DFT results

When the NH3-promoted aqueous hydrolysis of the Si-Si bond of Si(SiH3)3-SiH3 (Si cluster model) (3 added explicit waters, c(etchant) = 1 mol/L, along the associative path) is calculated with LC-ωPBE-D3(BJ)/SMD//B3LYP-D4 (remark: this method missed its lab check; the change with temperature is unreliable), the log10 of the pseudo-first-order Eyring rate constant per bond in s⁻¹ at 80 °C and 1 mol/L etchant is -6.6.
When the reaction Si-CH3 + H2S → Si-SH + CH4 of one molecule with one Si-CH3 bond in porous organosilicate glass (SiCOH) with two methyl groups to three Si (modelled as Si27C18O45H54) (at one 1.84 Å bond picked as typical, with the attacked Si bonded to O at 1.62, O at 1.62, O at 1.64 and C at 1.84 Å, and the leaving C to H at 1.09, H at 1.09, H at 1.10 and Si at 1.84 Å at angles of 111°, 111° and 111° to the bond) is calculated with rev-vdW-DF2 on r2SCAN+rVV10 geometries (remark: not checked against measurements; the glass is a bond-switching model), the energy of the pre-reaction complex relative to the gas-phase molecule and the bare glass is -0.34 eV.
When Al(CH3)3(ads) → Al(CH3)2(ads) + CH3(ads) on the Al-terminated (110) surface of Al3Ta at a CH3O precoverage of 8.6 nm⁻² (supercell area of 1.4 nm²) is calculated with optB88-vdW//rev-vdW-DF2 (remark: the same calculation in rev-vdW-DF2 missed its lab check on clean surfaces' barriers; an adsorbed state may be short-lived; the layer has a lower arrangement that the search missed; the saddle has no imaginary mode on a rigid slab; the surface itself rearranges; the layer rearranges into a higher form than its reference, and a lower one may exist; getting through the layer probably has a higher barrier), the forward barrier E_a,fwd, referenced to the adsorbed reactant is 1.93 eV.
When an added S atom (bonded to 1 H at 1.34 Å and 2 Si at 2.27 to 2.42 Å; 1.3 Å into the amorphous SiO2 from the interface at the Si face (0001) of 4H-SiC) at a Si dangling bond (backed by three C) with added SH (charge 0; 0.8 Å into the amorphous SiO2 from the interface at the Si face (0001) of 4H-SiC) in a stack of 4H-SiC with SiO2 films on its polar faces is calculated with r2SCAN ΔSCF on HSE06 geometries (remark: atoms' shifts narrowly missed their lab check; one small model of the interface), the S 2p3/2 XPS peak position in binding energy (4H-SiC VBM at zero, calibrated to one measured peak) is 161.67 eV.
When ZrO2 in the polar orthorhombic Pca2_1 structure with Se substituted on 6.25% of the anion sites (zero stress, Zr32O60Se4 supercell, homogeneous switching via Pbcm with O atoms crossing the cation planes) is calculated with r2SCAN+rVV10 (remark: not checked against measurements), the switching barrier E_b is 66.2 meV per formula unit, the reaction energy of polarization switching, E_final − E_initial, without dopant rearrangement is -0.3 meV per formula unit and the P_s = ΔP/2 along the c axis is 55.7 μC/cm2.
We ran RPBE//rev-vdW-DF2 on *CH3NCH2 → *CH2NCH2 + *H over Pt(111) (remark: not checked against measurements) and found that its ΔE_rxn (species adsorbed separately) is 0.12 eV.
We ran r2SCAN+rVV10 on the removal of one surface atom as SiF(g) on Si(100)-(2×1), with one Br on each dimer atom, after replacing 6.8 Br per nm² by F (1.18 nm² cell) (remark: not checked against measurements; an upper bound) and found that its lowest removal energy found among the sites, with any ligands supplied by the surface is 6.08 eV.
We ran PBEsol ΔSCF on r2SCAN+rVV10 geometries on a Ta atom (bonded to 5 Cl, and to F of the surface) of intact adsorbed TaCl5 on monoclinic HfO2 (-111) surface after fluorination (18.3 × 10¹⁴ F atoms/cm²) (coverage = 0.76/nm2) (remark: not checked against measurements; the surface is metastable, as it has a lower form; partly dissociated, with a bond stretched by over 18%; a bond of the surface opens; less sure for a transition metal in a compound) and found that its Ta 4f7/2 binding energy shift relative to Ta bonded to 5 Cl in gas-phase TaCl5 is 0.39 eV.
We ran DFT-r2SCAN on cubic CoAl (cobalt aluminide) [Pm-3m] (tensile loading in the [100] direction, uniaxial stress state) (remark: run without spin, though a magnetic state lies lower at the highest stress; past the first instability in r2SCAN) and found that its true tensile stress at 42.5% strain is 39.5 GPa, its true tensile stress at 45% strain is 41.7 GPa, its true tensile stress at 47.5% strain is 43.4 GPa, its true tensile stress at 50% strain is 45.0 GPa, its true tensile stress at 52.5% strain is 46.3 GPa and its true tensile stress at 55% strain is 47.2 GPa.
When vacancy-assisted Rh migration in orthorhombic TiSi (titanium monosilicide) [Pnma] (Ti-site substitution plus Ti vacancy, b < c < a cell convention, element-rich limits at the elemental phases or spontaneous vacancy onset, ignoring other compounds) is calculated with RPBE on r2SCAN geometries (remark: the same calculation in r2SCAN missed its lab check; diffusion in real samples may be far faster), the Ti-rich activation energy for diffusion via equilibrium vacancies is 5.71 eV and the Si-rich activation energy for diffusion via equilibrium vacancies is 4.24 eV.
When one F adatom on a single-layer h-BN sheet is calculated with HSE06//r2SCAN+rVV10 (remark: the same calculation in r2SCAN+rVV10 missed its lab check on barriers), the activation energy for adatom hopping along the easiest direction is 0.416 eV.
When atomic I coadsorbed with a pre-existing CH3 adlayer (7.8 nm⁻²) on Si-terminated NbSi2(10-12) (supercell area of 1.53 nm²) is calculated with rev-vdW-DF2 (remark: the surface itself rearranges; may include a further rebuilding of the surface), the smallest bond length between I of the adsorbate and Nb of the surface is 2.83 angstrom.
We ran DD-RSH-CAM on Co on Mg's site in MgZn3Se4 [P-43m] (an ordered alloy) and found that its d_min(Co–Se), q = 0 is 2.48 angstrom and its displacement of Co from the lattice site in charge state 0 is 0.00 angstrom.
When the reaction Zr-O + H2S → Zr-SH + H-O of one molecule with one Zr-O bond in amorphous ZrO2 (at one 1.96 Å bond picked for a low product, with the attacked Zr bonded to 6 O, and the leaving O to 2 Zr at an angle of 146° to the bond, at the transition state) is calculated with r2SCAN+rVV10 (remark: a learned potential made the glass; other bonds change too), the q_Bader(attacked Zr) is 2.60 e, the atoms-in-molecules (AIM) net charge of the leaving oxygen is -1.32 e, the AIM charge on the sulfur atom from the reactant molecule is -0.42 e and the q_Bader(transferred H) is 0.26 e.
We ran DFT-r2SCAN on Hf0.75Zr0.25O2:Gd (6.25 cat%) in the monoclinic P21/c phase with compensating V_O on 1.56% of sites (unstressed, disorder represented by a single Hf23Zr7Gd2O63 quasirandom cell) (remark: not checked against measurements) and found that its orientationally averaged ε_∞ is 4.55.
When the gas-phase oxygen atom transfer (OAT) reaction of Mo(CH2CHCHCH2)2 with N2O forming MoO(CH2CHCHCH2)2 and N2 is calculated with PBE0-D3(BJ)//ωB97X-D3(BJ) (remark: the same calculation in ωB97M-V missed its lab check on activation energies; a far lower saddle may exist), the singlet TS enthalpy relative to isolated reactants (T = 298 K) is -21.1 kJ/mol.
We ran r2SCAN+rVV10//rev-vdW-DF2 on *Zr(C2H5)Br3 + *H → *ZrBr3 + *C2H6 on ZrAl3(110) (D0₂₃, Al-terminated) (remark: the same calculation in rev-vdW-DF2 missed its lab check) and found that its activation energy E_a (reference: reactants adsorbed separately) is 0.82 eV.
We ran r2SCAN on HSE06 geometries on the Ag_Hf defect in HfZrO4 (HZO) [Pc] (polar orthorhombic phase, Hf and Zr in alternate (001) planes, charge +1, spin 1, about C1 symmetry, nucleus: Zr with 7 O at 2.02 to 2.26 Å, 4.37 Å from the atom with the most spin) (remark: hardly checked against measurements for such a metal; a lower, rearranged state exists; the isotropic part is numerically unsure by about 3 MHz; the isotropic part lacks core polarization; in a test radical the isotropic part was over 25% off the all-electron value) and found that its isotropic ⁹¹Zr HFCC is 6.10 MHz.
We ran rev-vdW-DF2 on the reaction Rh(acac)(cod)* → Rh(cyclo[CH2CH2CHCHCH2CHCHCH])(acac)* + H* on Rh(211) precovered with 4.5 Si per nm² (1.78 nm² cell, acac: acetylacetonate, cod: 1,5-cyclooctadiene) (remark: this method missed its lab check on clean surfaces' barriers; the clean surface was searched harder than the layer; it binds differently on the clean surface) and found that its transition-state destabilisation relative to the clean surface, both energies referenced to the gas (positive = less stable) is 0.85 eV.
We ran DFT-HSE06 on the Mo_Ga defect in monoclinic gallium oxide (charge +1, spin 1, on the Ga site with 6 O at a mean 2.00 Å, about C1 symmetry, nucleus: Mo with 6 O at 1.94 to 2.11 Å, part of the defect and with the most spin) (remark: transition-metal guests' couplings missed their lab check; the orbital term is left out, and may be large) and found that its isotropic ⁹⁵Mo hyperfine coupling a is 83.9 MHz and its anisotropic ⁹⁵Mo hyperfine constant b (A∥ = a + 2b) is -16.6 MHz.
We ran PBE0-D3(BJ)//ωB97X-D3(BJ) on the gas-phase ligand exchange SiH2I2 + Al(N(CH3)2)3 → SiHI2N(CH3)2 + AlH(N(CH3)2)2 (remark: not checked against measurements; the saddle lies below the separated products; part of the path wasn't followed, so the barrier may be higher; a far lower saddle may exist) and found that its enthalpy change from the separated reactants to the singlet activated complex at 298 K is -15.8 kJ/mol.
We ran HSE06 on r2SCAN geometries on an O atom (bonded to 1 In, 1 Ga and 2 Zn; 2.99 Å from the defect) at an O vacancy with one H 3.6 Å away (charge -1; as H on metal; the missing O was bonded to 2 In and 1 Zn; the metals nearest to the vacant site are In at 1.6 Å, In at 2.1 Å, In at 2.2 Å, Zn at 2.6 Å and Zn at 3.1 Å) in amorphous 3:1:1 indium-gallium-zinc oxide (remark: such values missed their lab check; a learned potential made the glass; it may ionize in a larger cell; metals trap two of the electrons, and in HSE06 such forms are almost never as stable as charge +1) and found that its ¹⁷O quadrupole coupling constant (C_Q) is 1.69 MHz.
When an In atom (bonded to 6 O; to 5 O without the defect; 3.42 Å from the defect) at an O vacancy (charge +2; the missing O was bonded to 1 In and 3 Zn; nearest metals Zn at 2.3 Å, In at 2.4 Å, Zn at 2.8 Å, Zn at 2.9 Å and Zn at 3.0 Å) in amorphous ternary oxide containing indium and zinc in a mole ratio of 1 to 2 is calculated with HSE06 on r2SCAN geometries (remark: such values missed their lab check, which had only other elements; a learned potential made the glass; the sign means little, as η is near 1), the quadrupole coupling constant C_Q of ¹¹⁵In is -295 MHz.
When a surface Zn atom (bonded to 3 O, and to N of the adsorbate; 1.1 Å below the adsorbate-free surface's top heavy atom; one of 2 alike) beside the adsorbed product of the step O-H* + ZrCp(NMe2)3 → O-Zr(C5H5)(NMe2)2* + HNMe2 on hydroxylated wurtzite ZnO(0001) (5.6 bridging OH/nm²) (coverage = 0.92/nm2) is calculated with HSE06 ΔSCF on r2SCAN+rVV10 geometries (remark: its lab check passed, but had no case like this; the slab has an unscreened polarization field; the slab's own field lowers the top's lines by roughly 0.2 eV against the substrate's; its calibration, in a metal, may not carry over; the product may have lower forms), the Zn 2p3/2 binding energy (referenced to the vacuum level of the adsorbate-free surface, calibrated to one measured line) is 1024.13 eV.